Re_5 cluster on the clean TaC(100) surface, lowest form found, unreacted with the surface by RPBE (remark: the same calculation in r2SCAN+rVV10 missed its lab check) → −E_form per atom of the adsorbed cluster, relative to isolated adatoms (positive = stable) 1.89 eV, ΔE for detaching one adatom to infinite separation on the surface 2.27 eV, E_form per atom (vs. bulk metal) 1.52 eV, binding energy per atom relative to free atoms (positive = bound) 5.52 eV, dissociation energy into adsorbed 3-atom and 2-atom clusters 3.48 eV
amorphous HfO2 on an amorphous InGa3Zn2O8 substrate, In atom (bonded to 4 O at 2.02 to 2.15 Å; 2.9 Å from the defect's centre; 2.5 Å into the amorphous InGa3Zn2O8 from the interface) at an O vacancy with added N (charge +4; spin moment 1 μB; at the interface) in a stack by PBEsol ΔSCF on HSE06 geometries (remark: atoms' shifts narrowly missed their lab check; one small model of the interface; the mean of any spin-split line; includes a wider rearrangement of the stack; atoms move off their sites) → In 3d core-level shift (CLS) referenced to the same atom in the defect-free cell 0.66 eV
initially bare (110)-oriented rutile GeO2 after a surface uptake of 5.6 × 10¹⁴ HF/cm², 1.07 nm² cell by r2SCAN+rVV10 (remark: sensitive to the slab's thickness) → vacuum potential energy step change from the unmodified surface, relative to the deep-slab potential -0.21 eV
hydroxylated anatase TiO2(001) at a terminal OH coverage of 4.7 nm⁻², Hf atom (bonded to 4 Br, and to 4 O of the surface) of intact adsorbed HfBr4, coverage 0.78 per nm² by HSE06 ΔSCF on r2SCAN+rVV10 geometries (remark: not checked against measurements; the real surface's full reconstruction is left out; less sure for a transition metal in a compound) → ΔBE(Hf 4f7/2) vs. gas-phase HfBr4 (reference Hf bonded to 4 Br) -1.45 eV
N_O defect near the Al2O3-on-GaN(0001) interface, 1.1 Å into the amorphous Al2O3 from interface 2, the N face, (000-1), of GaN against Al2O3, at a site bonded to 3 Al by TASK (remark: one site in one model; one charge is only metastable; the same calculation in HSE06 missed its lab check) → thermodynamic charge-state transition energy (+1/0) from the valence band top of GaN -0.16 eV
RhCl(CO)2* → Rh(CO)2* + Cl* on Rh(211) precovered with 10.3 B/nm², 1.07 nm² cell by optB88-vdW//rev-vdW-DF2 (remark: the same calculation in rev-vdW-DF2 missed its lab check on clean surfaces' barriers) → apparent activation barrier, referenced to the gas-phase reactant -3.65 eV
m-hafnium dioxide, substitutional Si on the Hf site neighboring substitutional W on the Hf site, charge +1, spin 1/2, about C1 symmetry, nucleus: O with 1 W at 1.91 Å and 2 Hf at 2.23 to 2.28 Å, 1.91 Å from the atom with the most spin by DD-PBE0 on HSE06 geometries → a_iso(¹⁷O) 1.66 MHz, anisotropic ¹⁷O hyperfine coupling constant b (A∥ = a + 2b) -5.33 MHz, eQV_zz/h at the ¹⁷O nucleus 2.11 MHz, Voronoi atomic spin population ρ 0.024 electrons
the gas-phase silylation MoI4 + SiHCl3 → Mo(SiCl3)I3 + HI by PBE0-D3(BJ)//ωB97X-D3(BJ) (ωB97X-V for some structures) (remark: not checked against measurements) → activation enthalpy at 298 K relative to the separated reactants on the triplet surface 102.2 kJ mol⁻¹
iridium (Ir) in Fm-3m, tantalum atoms randomly occupying iridium lattice sites, 5.8 per 100 lattice sites by DFT (PBEsol) → typical Ta–Ta nearest-neighbor distance 3.50 angstrom, typical dNN(Ta→Ir) 2.67 angstrom, typical Ir–Ir nearest-neighbor distance 2.69 angstrom
fully H-covered Si(111) surface (one terminal H per first-layer Si), band of the C-C stretch of CH3 bonded to C (mixed with the N-C stretch of CH2 bonded to C and N; the lower in wavenumber of 2 such; 3 modes per cell) at the reacting site after the step Si-H* + Hf(NEtMe)4 → Si-Hf(NEtMe)3* + HNEtMe, 1.2 nm² cell by r2SCAN+rVV10 (remark: not checked against measurements; the product may have lower forms) → integrated IR absorption intensity per cell, polarised along the surface normal 4.0 km/mol
ruthenium metal (Ru) in P63/mmc, titanium atoms randomly occupying ruthenium lattice sites, 3.1 per 100 lattice sites by DFT (PBEsol) → D_calc 12.4 g cm⁻³, volume dilatation referred to a perfect lattice of as many sites (uncertain by no less than 0.5 percentage points) 0.4 %
rhombohedral antimony tritelluride, substitutional Bi on the Te site, on the 6c site with 3 Sb neighbours at a mean 3.00 Å, with the pure elements as reservoirs by rev-vdW-DF2 with HSE06 band edges (remark: an unsure finite-size correction; not checked against measurements) → formation energy with the Fermi level at midgap 0.17 eV, preferred defect charge q with the electron chemical potential at mid-gap -1 e
monolayer NbOI2 in the NbOI2-type structure, at -2% strain along the halogen-bridged axis with the other axis held, relaxed from a polar start by DFT (PBEsol) (remark: not checked against measurements) → valence band edge Ev relative to the vacuum above the top surface -5.264 eV, CBM vs. vacuum (top surface) -4.532 eV
bixbyite In2O3 in Ia-3, Zn on In's site next to a vacancy of In, on the In site with 6 O neighbours at a mean 2.18 Å and the In site with 6 O neighbours at a mean 2.19 Å, net spin 4 μB at charge +2 and 3 μB at charge +1 by DD-r2SCAN + one-dimensional multiphonon theory with HSE06 coupling (remark: the same atoms are lower as another defect; the spin is unsure; the host also self-traps holes; other routes probably dominate; the repulsion is overstated; such values missed their lab check badly, and real capture can be far faster) → hole trapping cross-section at 300 K, direct multiphonon mechanism, trap charge +1 before capture 3e-21 cm²
gallium zinc oxide (amorphous, 5 Ga per 1 Zn), O atom (bonded to 3 Ga; 3.11 Å from the defect) at an O vacancy with two H 2.7 and 4.2 Å away (charge +2; as one H on metal and a hydroxyl; the missing O was bonded to 3 Ga; the metals nearest to the vacant site are Ga at 2.0 Å, Ga at 2.1 Å, Ga at 2.4 Å, Ga at 2.8 Å and Ga at 3.4 Å) by DFT (r2SCAN) (remark: such values missed their lab check; a learned potential made the glass) → C_Q(¹⁷O) 6.65 MHz, quadrupolar asymmetry parameter ηQ 0.38
NbSi2 in P6222, Sc on Si's site by PBEsol on r2SCAN geometries (remark: not checked against measurements) → Sc impurity formation energy, referenced to bulk Sc and bulk Si 1.49 eV
the first transition state in the aqueous cleavage of the Hf-N bond of HfF3-NHHf(OH)3 (a cluster model of the oxidised surface of a nitride of Hf) by HF2⁻, 3 further explicit waters, etchant at 1 mol/L, a path on which the metal first binds the new group; at this point: Hf-F forms by ωB97M-V/SMD//B3LYP-D4 → WBI of the Hf–N bond to the leaving group 0.48, intrinsic atomic orbital (IAO) charge on the Hf center 1.89 e, charge of the departing N atom in the intrinsic atomic orbital basis -0.98 e, WBI of the forming Hf–F bond 0.05
pristine (110) surface of rutile SnO2, ordered monolayer of the thiol C6H5F9S (R-SH → RS* + H*, R = 1H,1H,2H,2H-perfluorohexyl, H* on a surface anion), 1.86 molecules per nm², 2 per cell by rev-vdW-DF2 (remark: this kind of calculation missed its lab check; sensitive to the slab's thickness) → adlayer thickness from the outermost atom of the uncoated surface to that of the adsorbates, disregarding hydrogen 6.0 angstrom
bare GaN(10-10), etch step *GaCl + Cl2(g) → *GaCl-Cl + Cl (on 1 N), where Cl is shared with Ga (Cl2 splitting its Cl-Cl bond; once the site has reacted with 1 Cl2), 0.99 nm² cell by r2SCAN+rVV10 (remark: not checked against measurements; other bonds change too; the product is barely a minimum; the product isn't quite the equation's) → product energy with respect to the separated reactants -2.41 eV
InGaZnO4 (amorphous), In atom (with a share of the trapped electrons; neighbours O at 2.09, 2.15, 2.19 and 2.45 Å; nearest metal Zn at 2.65 Å; 1.82 Å from the defect) at an O vacancy holding one H (charge -1; as H on metal; the missing O was bonded to 2 In, 1 Ga and 1 Zn; nearest metals In at 1.8 Å, Zn at 1.9 Å, Ga at 2.3 Å, In at 2.6 Å and Zn at 3.0 Å) by LAK ΔSCF on r2SCAN geometries (remark: not checked against measurements; a learned potential made the glass; it may ionize in a larger cell; metals trap two of the electrons, and in HSE06 such forms are almost never as stable as charge +1; without the cell's charged background, about 0.2 eV higher per unit of positive charge) → In 3d chemical shift in binding energy, referenced to the average of all In sites in the defect-free film -1.22 eV
amorphous In-Ga oxide (In:Ga = 3:1), O atom (bonded to 4 In at 2.10 to 2.35 Å), defect-free, quenched sample 7 by r2SCAN with semicore states (remark: such values missed their lab check; a learned potential made the glass) → C_Q(¹⁷O) 2.77 MHz
luzonite AlGa3As4 in P-43m, substitutional Pd on the Al site, an ordered alloy by DD-RSH-CAM → highest stable charge state 1 e
Ge(001)-(2×1) with no spectator adsorbates around the reaction site, reaction GeH3* → GeH2* + H* (decomposition of an adsorbed fragment; the group's H moves to a surface Ge atom that is three or more bonds from its site) at the two atoms of one dimer (Ge-GeH3 and Sn-H), 2.56 nm² cell by rev-vdW-DF2//r2SCAN+rVV10 (remark: not checked against measurements) → reaction energy (ΔE_rxn) 0.52 eV, energy of reaction to the product, lowest-energy site found -0.22 eV
reaction of the OH⁻ anion with SiF3–OSiH3 (model compound for SiO2) that cleaves the Si–O linkage in water, 4 further explicit waters, etchant at 1 mol/L, associative path by LC-ωPBE-D3(BJ)/SMD//B3LYP-D4 (remark: this method missed its lab check; in ωB97M-V/SMD it lies below a neighboring minimum, so is no barrier from that side) → free energy of the third transition state (2 hydrogen transfers) relative to the isolated reactants at 25 °C -20.2 kJ mol⁻¹, free energy of the H-transfer transition state TS4 relative to the isolated reactants at 25 °C -23.9 kJ mol⁻¹